First-principles data

## titanium monosilicide (TiSi) (Fm-3m)
DFT-PBE results
remark: doubtful: it includes the strain energy of another functional's geometry
E − E(Cmmm): 87.49 meV/atom